Computed values

At the PBEsol level, the (100) surface of LaCu2Sn2 [P4/nmm] (8.9 Å film) shows an electron work function of 4.09 eV.

At the PBE+D3(BJ) level, a sheet of TaIrTe4 [Pmn21] (1 layer) (remark: doubtful) shows an electron work function of 4.35 eV.

At the PBE level, a thin (100)-oriented layer of MoW (approximately 8 Å thick) shows an electron work function of 4.04 eV.

At the PBEsol level, the (001) surface of monoclinic MnNbSi2 [P21, monoclinic] (4.8 Å thick layer) (remark: doubtful) shows an electron work function of 4.12 eV.

At the PBE level, the (100) surface of La2Ni2Ga3Al [Cmmm] (6.4 Å film) shows an electron work function of 3.64 eV.

According to r2SCAN, the (100) surface of monoclinic Cu6Pt [C2/m, monoclinic] (4.3 Å thick layer) has an electron work function of 4.69 eV.

According to r2SCAN, the (010) surface of orthorhombic N3NbTa2 [Amm2, orthorhombic] (8.8 Å thick layer) has an electron work function of 4.43 eV.

At the PBE+rVV10L level, the (110) surface of monoclinic Au5Li2 [C2/m, monoclinic] (8.0 Å thick layer) shows an electron work function of 4.54 eV.

According to PBE+D3, the (010) surface of orthorhombic InS [Pnnm, orthorhombic] (10.7 Å thick layer) has an electron work function of 4.25 eV.

According to rev-vdW-DF2, a two-dimensional crystal of rhombohedral GeSb2SeTe3 [R3m, rhombohedral] (2L) (remark: doubtful) has an electron work function of 4.30 eV.

At the revPBE level, the (100) surface of tetragonal Bi2In5P3 [I-4m2, tetragonal] (6.6 Å thick layer) shows an electron work function of 4.19 eV.

At the PBE level, the (110) surface of CsCl-type LaHg [Pm-3m] (8.3 Å film) shows an electron work function of 3.18 eV.

According to rSCAN, a Ge(Ga) center (next to 1 Ga, 1 S and 2 Te) in a sheet of Ga4SSeTe2 (25% Ge-doped) has an electron work function of 3.97 eV.

According to PBEsol, a two-dimensional crystal of Fe2SSe has an electron work function of 4.59 eV.

According to vdW-DF, the (11-20) surface of HfZrCN [R3m] (8.2 Å film) has an electron work function of 2.91 eV.

According to PBEsol, a thin (10-10)-oriented layer of In2Sr (t ≈ 9 Å, outermost In atoms replaced with Bi) has an electron work function of 4.06 eV.

According to PBEsol, the (001) surface of monoclinic NiSSe [P21/c, monoclinic] (5.7 Å thick layer) has an electron work function of 5.02 eV.

At the PBE level, the (10-10) surface of Zr2CN [P-3m1] (11.2 Å film) shows an electron work function of 3.05 eV.

At the r2SCAN level, the (10-10) surface of hexagonal AuGaZn [P-62m, hexagonal] (18.8 Å thick layer) shows an electron work function of 4.68 eV.

At the r2SCAN level, the (11-20) surface of hexagonal HfMoN2 [P-6m2, hexagonal] (7.2 Å thick layer) shows an electron work function of 3.14 eV.

According to LDA, the (010) surface of monoclinic GeSiTi2 [C2/m, monoclinic] (7.3 Å thick layer) has an electron work function of 4.22 eV.

At the PBE level, the (111) surface of L12 MnPt3 [Pm-3m] (8.9 Å film) shows an electron work function of 5.20 eV.

According to PBEsol, the (001) surface of monoclinic Ru2Y5 [C2/c, monoclinic] (3.6 Å thick layer) has an electron work function of 2.87 eV.

At the PBE+D3(BJ) level, an As(Se) center (6-fold site) in a sheet of Sb2SeTe2 (site fraction 1/4) (remark: doubtful) shows an electron work function of 4.79 eV.